First-principles data

r2SCAN+rVV10 run on Ra(NO3)2 (P-1) finished: mass per unit volume = 4.41 g/cm^3, signed distance to the hull of all other phases (positive above) = 28 meV per atom, atomisation energy per atom = 4.33 eV atom⁻¹
r2SCAN meta-GGA run on yttrium orthoniobate (I41/amd, no. 141) finished: mass per unit volume = 4.66 g/cm^3, signed distance to the hull of all other phases (positive above) = 120 meV per atom, atomisation energy per atom = 6.98 eV atom⁻¹ [experiment: YNbO4 (β-fergusonite, C2/c): density 5.57 g/cm³ (calculated from cell)]
r2SCAN meta-GGA run on BaLaZr3Ru2SnSe (P4/nmm, no. 129) finished: modulus of elasticity in shear = 40 GPa, modulus of elasticity = 101 GPa
r2SCAN+rVV10 run on Rb3Ca2F7 (I4/mmm, no. 139) finished: magnetic moment = 0.00 Bohr magnetons per atom
r2SCAN meta-GGA run on (021)-oriented YHf2WRe5 surface (Cmcm, no. 63) finished: E_surf = 2.91 J m⁻²
r2SCAN meta-GGA run on Ca5Lu5Co2Ni14GaSi3 (P-1, no. 2) finished: E_f = -0.39 eV atom⁻¹
HSE06 hybrid DFT run on La2AlP3 (Pnma, no. 62) finished: calculated minimum direct band gap = 0.21 eV
r2SCAN meta-GGA run on (110)-oriented full-Heusler Fe2TaAl surface (Fm-3m, no. 225), spin polarisation off finished: vacuum work function = 4.64 eV
r2SCAN meta-GGA run on TiTa2AlB4 (P63/mmc) finished: magnetic moment = 0.00 Bohr magnetons per atom
r2SCAN meta-GGA run on Sr4SiSe2 (I-42d) finished: mass per unit volume = 4.11 g/cm^3, signed distance to the hull of all other phases (positive above) = 80 meV per atom, atomisation energy per atom = 3.89 eV atom⁻¹
r2SCAN meta-GGA run on Ag2SeS (I-42d), (001) surface finished: vacuum work function = 5.89 eV
r2SCAN+rVV10 run on Zn2GeSiP4 (I-4) finished: bulk modulus B = 91 GPa